First-principles data

rutile SnO2 in P42/mnm, In on Sn's site next to N on O's site, charge +3, spin 1/2, about C1 symmetry | r2SCAN on HSE06 geometries | total spin population on the In atoms 0.02 electrons | total spin population on the N atoms 0.59 electrons | total spin population on the O atoms 0.37 electrons | total spin population on the Sn atoms 0.02 electrons
c-In2O3, N_O-Ti_In pair, S = 1/2 center of charge +3 and roughly C1 symmetry, on the In site coordinated by 6 O at 2.19 Å on average | DD-PBE0 on HSE06 geometries | total spin population on the In atoms 0.03 electrons | total spin population on the N atoms 0.65 electrons | total spin population on the O atoms 0.35 electrons | total spin population on the Ti atoms -0.02 electrons
InP, In_P defect, q = +1, S = 3/2, approximately Td symmetry | DD-PBE0 on HSE06 geometries | total spin population on the In atoms 1.92 electrons | total spin population on the P atoms 1.08 electrons